Task: estimate the DFT (r2SCAN) result for ordered HgSe₀.₇₅S₀.₂₅ (P4̄3m).
Answer: highest zone-centre vibration of the computed cell 230.6 cm⁻¹ and energy of mixing from HgSe and HgS in the F-43m structure 3.513 meV/atom

Task: estimate the PET-OMat-S (machine-learned potential) result for omega-iron (remark: without LO-TO splitting).
Answer: highest zone-center phonon 293 cm⁻¹

Q: What does DFT (r2SCAN) give for trinickel silicide (Pm3̄m) (ε_[110] = -1%, uniaxial) (remark: without LO-TO splitting)?
A: The highest zone-center phonon is 345 cm⁻¹.

Task: estimate the hybrid DFT (HSE06) result for LaLuH₄ (P4/mmm) ((1+1) SL).
Answer: calculated band gap 0.00 eV

Task: estimate the rVV10 result for ScSBr (C2/m).
Answer: formation energy -1.94 eV per atom

Q: What does SCAN give for Mg4Au4Al3Ga (P-43m)?
A: The density of states within about 0.4 eV of the Fermi level is 0.374 states/eV per atom.

Q: What does DFT (PBEsol) give for Ru₂PdSi₂ (P4/mbm)?
A: The lowest optical phonon at the zone centre (negative if imaginary) is 73.93 cm⁻¹.

Q: What does DFT (LDA) give for TiAs (P63/mmc) (+3% uniaxial strain along [11-20])?
A: The volume is 16.6 Å³ per atom.

Q: What does PBE0 give for ordered BeHg₂Te₀.₅Se₂.₅ (Cm) ((001) biaxial strain, ε = -1.5%)?
A: The calculated band gap is 1.71 eV.

Task: estimate the r²SCAN+D3(BJ) result for ordered GaTa₀.₅Nb₀.₅O₄ (Cm) (remark: doubtful: it includes the strain energy of another functional's geometry).
Answer: formation energy -2.63 eV per atom

Q: What does hybrid DFT (HSE06) give for TaZr₂ (Cmmm) (remark: doubtful: it includes the strain energy of another functional's geometry)?
A: The formation energy is 0.26 eV per atom.

Task: estimate the PET-MAD-S 1.6 (machine-learned potential) result for AsNO (Cc) (in the unit cell of PNO) (remark: without LO-TO splitting).
Answer: highest zone-center phonon 1002 cm⁻¹